Simulation summary

With r2SCAN+rVV10 and r2SCAN, we obtain for AgCd₂InS₄ (#8) a stiffness matrix element C44 of 13.4 GPa, a stiffness matrix element C55 of 15.6 GPa, a stiffness matrix element C66 of 12.7 GPa, a stiffness matrix element C15 of 7.4 GPa, a stiffness matrix element C25 of -0.3 GPa and a stiffness matrix element C35 of 1.4 GPa.

Calculations on GaAl₂Sb₃ (#9) with r2SCAN+rVV10 and r2SCAN yield a stiffness matrix element C11 of 107 GPa, a stiffness matrix element C12 of 35.5 GPa, a stiffness matrix element C13 of 29.1 GPa, a stiffness matrix element C22 of 107 GPa, a stiffness matrix element C23 of 29.2 GPa and a stiffness matrix element C33 of 113 GPa.

With r2SCAN+U and HSE06, we obtain for melilite-type K₂CoV₂O₇ a stiffness matrix element C11 of 80.0 GPa, a stiffness matrix element C12 of 39.8 GPa, a stiffness matrix element C13 of 27.4 GPa, a stiffness matrix element C33 of 47.0 GPa, a stiffness matrix element C44 of 16.5 GPa and a stiffness matrix element C66 of 25.7 GPa.

Calculations on NaCaBe2(BO3)2F (Cc) with DFT (r2SCAN) yield a stiffness matrix element C44 of 37.1 GPa, a stiffness matrix element C55 of 34.5 GPa, a stiffness matrix element C66 of 86.2 GPa, a stiffness matrix element C15 of -1.6 GPa, a stiffness matrix element C25 of 8.5 GPa and a stiffness matrix element C35 of -0.1 GPa.

Calculations on Ba₂YScS₅ (#36) with r2SCAN+rVV10 and r2SCAN yield a stiffness matrix element C44 of 31.2 GPa, a stiffness matrix element C55 of 28.4 GPa and a stiffness matrix element C66 of 33.5 GPa.

Calculations on Y₆FeSi₂S₁₄ (#143) with r2SCAN and HSE06 yield a stiffness matrix element C15 of 1.0 GPa.

Calculations on TiMnIrGe (#216) with DFT (r2SCAN) yield a stiffness matrix element C11 of 396 GPa, a stiffness matrix element C12 of 162 GPa and a stiffness matrix element C44 of 119 GPa.

With r2SCAN+rVV10 and r2SCAN, we obtain for ordered Sn₀.₅Ge₀.₅Se (#26) a stiffness matrix element C11 of 81.5 GPa, a stiffness matrix element C12 of 32.2 GPa, a stiffness matrix element C13 of 12.3 GPa, a stiffness matrix element C22 of 36.5 GPa, a stiffness matrix element C23 of 14.5 GPa and a stiffness matrix element C33 of 54.6 GPa.

With DFT (r2SCAN), we obtain for RbCu₂VS₄ (#40) a stiffness matrix element C44 of 14.3 GPa, a stiffness matrix element C55 of 11.8 GPa and a stiffness matrix element C66 of 5.3 GPa.

Calculations on Ba₂SnOF₆ (#9) with DFT (r2SCAN) yield a stiffness matrix element C46 of 3.5 GPa.

With DFT (r2SCAN), we obtain for RhSbSe (#198) a stiffness matrix element C11 of 249 GPa, a stiffness matrix element C12 of 59.9 GPa and a stiffness matrix element C44 of 64.3 GPa.

Calculations on MgCdSe2 (P-4m2) with r2SCAN+rVV10 and r2SCAN yield a stiffness matrix element C11 of 79.0 GPa, a stiffness matrix element C12 of 32.6 GPa, a stiffness matrix element C13 of 46.4 GPa, a stiffness matrix element C33 of 62.3 GPa, a stiffness matrix element C44 of 23.1 GPa and a stiffness matrix element C66 of 9.0 GPa.

Calculations on BaTeF6 (Fdd2) with DFT (r2SCAN) yield a stiffness matrix element C44 of 18.0 GPa, a stiffness matrix element C55 of 20.8 GPa and a stiffness matrix element C66 of 11.2 GPa.

With DFT (r2SCAN), we obtain for BaSr3Si2 (Pmc21) a stiffness matrix element C44 of 17.1 GPa, a stiffness matrix element C55 of 24.1 GPa and a stiffness matrix element C66 of 16.4 GPa.

Calculations on Li₂ZnGeO₄ (#7) with DFT (r2SCAN) yield a stiffness matrix element C44 of 46.2 GPa, a stiffness matrix element C55 of 46.6 GPa, a stiffness matrix element C66 of 39.6 GPa, a stiffness matrix element C15 of -0.4 GPa, a stiffness matrix element C25 of -0.9 GPa and a stiffness matrix element C35 of 0.6 GPa.

Calculations on CaYAl3O7 (P21) with DFT (r2SCAN) yield a stiffness matrix element C46 of -3.1 GPa.

Calculations on Sr2YCu2MnO7 (Ima2) with r2SCAN+U and PBEsol+U yield a stiffness matrix element C44 of 69.5 GPa, a stiffness matrix element C55 of 51.4 GPa and a stiffness matrix element C66 of 51.1 GPa.

With r2SCAN+rVV10 and r2SCAN, we obtain for Mg₃In₂S₆ (#146) a stiffness matrix element C11 of 60.3 GPa, a stiffness matrix element C12 of 30.3 GPa, a stiffness matrix element C13 of 25.3 GPa, a stiffness matrix element C33 of 70.0 GPa, a stiffness matrix element C44 of 16.8 GPa and a stiffness matrix element C14 of -0.1 GPa.

Calculations on NbO₂F (#9) with DFT (r2SCAN) yield a stiffness matrix element C46 of -23.3 GPa.

Calculations on AgAuAl2O4 (P-6m2) with DFT (r2SCAN) yield a stiffness matrix element C11 of 323 GPa, a stiffness matrix element C12 of 97.4 GPa, a stiffness matrix element C13 of 84.4 GPa, a stiffness matrix element C33 of 510 GPa and a stiffness matrix element C44 of 23.1 GPa.

With r2SCAN+U and HSE06, we obtain for MgMnO(PO₄) (#9) a stiffness matrix element C11 of 163 GPa, a stiffness matrix element C12 of 100 GPa, a stiffness matrix element C13 of 67.6 GPa, a stiffness matrix element C22 of 184 GPa, a stiffness matrix element C23 of 99.3 GPa and a stiffness matrix element C33 of 199 GPa.

With DFT (r2SCAN), we obtain for La3YSc4O12 (Pm) a stiffness matrix element C11 of 293 GPa, a stiffness matrix element C12 of 115 GPa, a stiffness matrix element C13 of 125 GPa, a stiffness matrix element C22 of 262 GPa, a stiffness matrix element C23 of 110 GPa and a stiffness matrix element C33 of 278 GPa.

Calculations on ordered W₀.₇₅Mo₀.₂₅S₂ (#187) with r2SCAN+rVV10 and r2SCAN yield a stiffness matrix element C11 of 250 GPa, a stiffness matrix element C12 of 59.9 GPa, a stiffness matrix element C13 of 10.1 GPa, a stiffness matrix element C33 of 48.9 GPa and a stiffness matrix element C44 of 15.8 GPa.

With DFT (r2SCAN), we obtain for Y₃WO₆(BO₃) (#173) a stiffness matrix element C11 of 215 GPa, a stiffness matrix element C12 of 79.4 GPa, a stiffness matrix element C13 of 78.5 GPa, a stiffness matrix element C33 of 244 GPa and a stiffness matrix element C44 of 58.3 GPa.